Formula & Space group & Case & Theory & Remark & Result \\
\hline
TaN & P$\bar{6}$m2, #187 & dissolved Ni, element-rich limits at μ$_i$ = μ$_i$(pure element) or where a vacancy formation energy reaches zero, other compounds neglected & optB86b-vdW on r2SCAN geometries & not checked against measurements & activation energy for interstitial diffusion at equilibrium under Ta-rich conditions, referenced to the most stable site 7.10 eV; activation energy for interstitial diffusion at equilibrium under N-rich conditions, referenced to the most stable site 9.77 eV \\
Ta4N3 & I4/mmm & dissolved Ni, an ordered alloy, rich limits set by the pure elements or spontaneous vacancies, ignoring other compounds & r²SCAN & not checked against measurements; this route is in doubt & activation energy for interstitial diffusion at equilibrium under Ta-rich conditions, referenced to the most stable site 5.46 eV; activation energy for interstitial diffusion at equilibrium under N-rich conditions, referenced to the most stable site 5.74 eV \\
TaSi2 & P6222 & dissolved Ge, rich limits set by the pure elements or spontaneous vacancies, ignoring other compounds & RPBE on r2SCAN geometries & not checked against measurements & activation energy for interstitial diffusion at equilibrium under Ta-rich conditions, referenced to the most stable site 5.54 eV; activation energy for interstitial diffusion at equilibrium under Si-rich conditions, referenced to the most stable site 4.88 eV \\
NiSi & Pnma, #62 & dissolved Co, element-rich limits at μ$_i$ = μ$_i$(pure element) or where a vacancy formation energy reaches zero, other compounds neglected & r²SCAN & not checked against measurements & activation energy for interstitial diffusion at equilibrium under Ni-rich conditions, referenced to the most stable site 3.25 eV; activation energy for interstitial diffusion at equilibrium under Si-rich conditions, referenced to the most stable site 4.20 eV \\
HfN & Fm$\bar{3}$m, #225 & dissolved Mn, element-rich limits at μ$_i$ = μ$_i$(pure element) or where a vacancy formation energy reaches zero, other compounds neglected & optB86b-vdW on r2SCAN geometries & not checked against measurements & activation energy for interstitial diffusion at equilibrium under Hf-rich conditions, referenced to the most stable site 5.43 eV; activation energy for interstitial diffusion at equilibrium under N-rich conditions, referenced to the most stable site 7.09 eV \\
Ti$_2$N & P4$_2$/mnm, #136 & dissolved Ru, element-rich limits at μ$_i$ = μ$_i$(pure element) or where a vacancy formation energy reaches zero, other compounds neglected & r²SCAN & not checked against measurements; a lower, disordered structure isn't counted; this route is in doubt & activation energy for interstitial diffusion at equilibrium under Ti-rich conditions, referenced to the most stable site 2.62 eV; activation energy for interstitial diffusion at equilibrium under N-rich conditions, referenced to the most stable site 4.82 eV \\
CoSi$_2$ & Fm$\bar{3}$m, #225 & dissolved Al, element-rich limits at μ$_i$ = μ$_i$(pure element) or where a vacancy formation energy reaches zero, other compounds neglected & optB86b-vdW on r2SCAN geometries & not checked against measurements & activation energy for interstitial diffusion at equilibrium under Co-rich conditions, referenced to the most stable site 4.40 eV; activation energy for interstitial diffusion at equilibrium under Si-rich conditions, referenced to the most stable site 3.73 eV \\
ZrN & Fm-3m & dissolved Ti, rich limits set by the pure elements or spontaneous vacancies, ignoring other compounds & r²SCAN & not checked against measurements & activation energy for interstitial diffusion at equilibrium under Zr-rich conditions, referenced to the most stable site 8.94 eV; activation energy for interstitial diffusion at equilibrium under N-rich conditions, referenced to the most stable site 11.16 eV \\
MoN & Pnma, #62 & dissolved Ni, element-rich limits at μ$_i$ = μ$_i$(pure element) or where a vacancy formation energy reaches zero, other compounds neglected & r²SCAN & not checked against measurements; the perfect host can distort, which makes this less sure; this route is in doubt & activation energy for interstitial diffusion at equilibrium under Mo-rich conditions, referenced to the most stable site 5.57 eV; activation energy for interstitial diffusion at equilibrium under N-rich conditions, referenced to the most stable site 6.60 eV \\
TiN & Fm-3m & dissolved Co, rich limits set by the pure elements or spontaneous vacancies, ignoring other compounds & RPBE on r2SCAN geometries & not checked against measurements & activation energy for interstitial diffusion at equilibrium under Ti-rich conditions, referenced to the most stable site 3.89 eV; activation energy for interstitial diffusion at equilibrium under N-rich conditions, referenced to the most stable site 5.65 eV \\
Nb$_2$N & P$\bar{3}$1m, #162 & dissolved Co, element-rich limits at μ$_i$ = μ$_i$(pure element) or where a vacancy formation energy reaches zero, other compounds neglected & RPBE on r2SCAN geometries & not checked against measurements; this route is in doubt & activation energy for interstitial diffusion at equilibrium under Nb-rich conditions, referenced to the most stable site 2.41 eV; activation energy for interstitial diffusion at equilibrium under N-rich conditions, referenced to the most stable site 3.63 eV \\
Ti & P6$_3$/mmc, #194 & dissolved Cu & PBEsol on r2SCAN geometries & the same calculation in r2SCAN missed its lab check & activation energy for interstitial diffusion at equilibrium, referenced to the most stable site 2.04 eV \\
W$_2$C & P$\bar{3}$1m, #162 & dissolved Ru, element-rich limits at μ$_i$ = μ$_i$(pure element) or where a vacancy formation energy reaches zero, other compounds neglected & PBEsol on r2SCAN geometries & not checked against measurements & activation energy for interstitial diffusion at equilibrium under W-rich conditions, referenced to the most stable site 5.18 eV; activation energy for interstitial diffusion at equilibrium under C-rich conditions, referenced to the most stable site 5.28 eV \\
MoSi$_2$ & I4/mmm, #139 & dissolved Zn, element-rich limits at μ$_i$ = μ$_i$(pure element) or where a vacancy formation energy reaches zero, other compounds neglected & RPBE on r2SCAN geometries & not checked against measurements; may not be converged with the cell's size; this route is in doubt & activation energy for interstitial diffusion at equilibrium under Mo-rich conditions, referenced to the most stable site 6.67 eV; activation energy for interstitial diffusion at equilibrium under Si-rich conditions, referenced to the most stable site 5.98 eV \\
Mo$_2$N & I4$_1$/amd, #141 & dissolved Ag, element-rich limits at μ$_i$ = μ$_i$(pure element) or where a vacancy formation energy reaches zero, other compounds neglected & r²SCAN & not checked against measurements; the host's order may not be its lowest; the perfect host can distort, which makes this less sure; a lower, rearranged form of the interstitial may be missing; this route is in doubt & activation energy for interstitial diffusion at equilibrium under Mo-rich conditions, referenced to the most stable site 6.79 eV; activation energy for interstitial diffusion at equilibrium under N-rich conditions, referenced to the most stable site 6.81 eV \\
Nb$_4$N$_3$ & I4/mmm, #139 & dissolved Co, element-rich limits at μ$_i$ = μ$_i$(pure element) or where a vacancy formation energy reaches zero, other compounds neglected & optB86b-vdW on r2SCAN geometries & not checked against measurements & activation energy for interstitial diffusion at equilibrium under Nb-rich conditions, referenced to the most stable site 3.83 eV; activation energy for interstitial diffusion at equilibrium under N-rich conditions, referenced to the most stable site 5.41 eV \\